Compound; Space group; Case; Method; Remark; Result
MgAl2O4 spinel; Fd-3m; interstitial Ru, with the pure elements as reservoirs; r²SCAN with HSE06 band edges; "a lower state may be missing; not checked against measurements"; "formation energy with Fermi level in mid gap 7.18 eV; most stable charge with Fermi level in mid gap 2 e"
tetragonal PbTiO₃; P4mm; substitutional Ir impurity at the Ti site, with the pure elements as reservoirs; HSE06; "a hybrid suits this metal reservoir poorly; not checked against measurements"; "formation energy with Fermi level in mid gap 8.52 eV; most stable charge with Fermi level in mid gap -1 e; formation energy with Fermi level at valence band top (charge +2) 7.17 eV; formation energy with Fermi level at valence band top (charge +1) 7.60 eV; formation energy with Fermi level at valence band top (charge 0) 8.70 eV; formation energy with Fermi level at valence band top (charge -1) 10.08 eV"